Compound  Symmetry  Functional  Result
Chevrel-phase Mo$_6$YS$_8$  -  r²SCAN  root-mean-square displacement of Y along one axis at 0 K 0.067 Å; root-mean-square displacement of Mo along one axis at 0 K 0.032 Å; root-mean-square displacement of S along one axis at 0 K 0.047 Å
K6Na3AlSb4  P63/mmc  r2SCAN+rVV10  root-mean-square displacement of K along one axis at 0 K 0.068 Å; root-mean-square displacement of Na along one axis at 0 K 0.079 Å; root-mean-square displacement of Al along one axis at 0 K 0.057 Å; root-mean-square displacement of Sb along one axis at 0 K 0.046 Å
Nb3S4  P63/m  r²SCAN  root-mean-square displacement of Nb along one axis at 0 K 0.036 Å; root-mean-square displacement of S along one axis at 0 K 0.046 Å
Y2MoO6  I41/acd  r²SCAN  root-mean-square displacement of Y along one axis at 0 K 0.035 Å; root-mean-square displacement of Mo along one axis at 0 K 0.038 Å; root-mean-square displacement of O along one axis at 0 K 0.059 Å
tetragonal pentatungsten trisilicide  -  r²SCAN  root-mean-square displacement of W along one axis at 0 K 0.027 Å; root-mean-square displacement of Si along one axis at 0 K 0.044 Å
vivianite (Fe$_3$(PO$_4$)$_2$·8H$_2$O)  -  r2SCAN+U+rVV10  root-mean-square displacement of Fe along one axis at 0 K 0.045 Å; root-mean-square displacement of H along one axis at 0 K 0.137 Å; root-mean-square displacement of P along one axis at 0 K 0.041 Å; root-mean-square displacement of O along one axis at 0 K 0.064 Å
FeIn2S4  I-42m  r2SCAN+rVV10  root-mean-square displacement of Fe along one axis at 0 K 0.050 Å; root-mean-square displacement of In along one axis at 0 K 0.042 Å; root-mean-square displacement of S along one axis at 0 K 0.055 Å
ZnV2Te2O10  P-1  r²SCAN  root-mean-square displacement of Zn along one axis at 0 K 0.045 Å; root-mean-square displacement of V along one axis at 0 K 0.039 Å; root-mean-square displacement of Te along one axis at 0 K 0.033 Å; root-mean-square displacement of O along one axis at 0 K 0.058 Å
CsSrN$_9$  C2/c  r²SCAN  root-mean-square displacement of Cs along one axis at 0 K 0.051 Å; root-mean-square displacement of Sr along one axis at 0 K 0.044 Å; root-mean-square displacement of N along one axis at 0 K 0.074 Å
Pb2VO2F5  P-1  r²SCAN  root-mean-square displacement of Pb along one axis at 0 K 0.037 Å; root-mean-square displacement of V along one axis at 0 K 0.043 Å; root-mean-square displacement of O along one axis at 0 K 0.069 Å; root-mean-square displacement of F along one axis at 0 K 0.068 Å
Ba4Au2AsP  P2/m  r2SCAN+rVV10  root-mean-square displacement of Ba along one axis at 0 K 0.042 Å; root-mean-square displacement of Au along one axis at 0 K 0.045 Å; root-mean-square displacement of As along one axis at 0 K 0.049 Å; root-mean-square displacement of P along one axis at 0 K 0.059 Å
Hf2Pd2GaSb  I-42d  r²SCAN  root-mean-square displacement of Hf along one axis at 0 K 0.030 Å; root-mean-square displacement of Pd along one axis at 0 K 0.034 Å; root-mean-square displacement of Ga along one axis at 0 K 0.041 Å; root-mean-square displacement of Sb along one axis at 0 K 0.033 Å
rhombohedral yttrium oxide fluoride  -  r²SCAN  root-mean-square displacement of Y along one axis at 0 K 0.034 Å; root-mean-square displacement of O along one axis at 0 K 0.053 Å; root-mean-square displacement of F along one axis at 0 K 0.059 Å
NaBa4Ru3O12  P63mc  r²SCAN  root-mean-square displacement of Na along one axis at 0 K 0.054 Å; root-mean-square displacement of Ba along one axis at 0 K 0.038 Å; root-mean-square displacement of Ru along one axis at 0 K 0.031 Å; root-mean-square displacement of O along one axis at 0 K 0.061 Å
NdNaSe$_2$  R-3m  r2SCAN+rVV10  root-mean-square displacement of Na along one axis at 0 K 0.074 Å; root-mean-square displacement of Nd along one axis at 0 K 0.037 Å; root-mean-square displacement of Se along one axis at 0 K 0.043 Å
MnNaSi$_2$O$_6$  C2/c  r2SCAN+U  root-mean-square displacement of Na along one axis at 0 K 0.063 Å; root-mean-square displacement of Mn along one axis at 0 K 0.037 Å; root-mean-square displacement of Si along one axis at 0 K 0.040 Å; root-mean-square displacement of O along one axis at 0 K 0.055 Å
Y$_2$CF$_2$  P-3m1  r²SCAN  root-mean-square displacement of Y along one axis at 0 K 0.035 Å; root-mean-square displacement of C along one axis at 0 K 0.058 Å; root-mean-square displacement of F along one axis at 0 K 0.060 Å
Zn$_7$P$_{10}$  Fdd2  r²SCAN  root-mean-square displacement of Zn along one axis at 0 K 0.050 Å; root-mean-square displacement of P along one axis at 0 K 0.048 Å
Gd2HfO5  Pnma  r²SCAN  root-mean-square displacement of Gd along one axis at 0 K 0.031 Å; root-mean-square displacement of Hf along one axis at 0 K 0.027 Å; root-mean-square displacement of O along one axis at 0 K 0.056 Å
L21 SnMnPd$_2$  -  r²SCAN  root-mean-square displacement of Pd along one axis at 0 K 0.044 Å; root-mean-square displacement of Mn along one axis at 0 K 0.046 Å; root-mean-square displacement of Sn along one axis at 0 K 0.038 Å
NaFeGe2O6  C2/c  r2SCAN+U  root-mean-square displacement of Na along one axis at 0 K 0.067 Å; root-mean-square displacement of Fe along one axis at 0 K 0.039 Å; root-mean-square displacement of Ge along one axis at 0 K 0.035 Å; root-mean-square displacement of O along one axis at 0 K 0.058 Å
Al$_{20}$Cr$_2$Ce  Fd-3m  r²SCAN  root-mean-square displacement of Ce along one axis at 0 K 0.033 Å; root-mean-square displacement of Cr along one axis at 0 K 0.040 Å; root-mean-square displacement of Al along one axis at 0 K 0.055 Å
Ga$_2$CdCl$_8$  C2/m  r2SCAN+rVV10  root-mean-square displacement of Cd along one axis at 0 K 0.052 Å; root-mean-square displacement of Ga along one axis at 0 K 0.052 Å; root-mean-square displacement of Cl along one axis at 0 K 0.067 Å
Rb$_2$Zn(H$_2$P$_2$O$_7$)$_2$·2H$_2$O  P-1  r²SCAN  root-mean-square displacement of Rb along one axis at 0 K 0.056 Å; root-mean-square displacement of Zn along one axis at 0 K 0.047 Å; root-mean-square displacement of H along one axis at 0 K 0.131 Å; root-mean-square displacement of P along one axis at 0 K 0.047 Å; root-mean-square displacement of O along one axis at 0 K 0.068 Å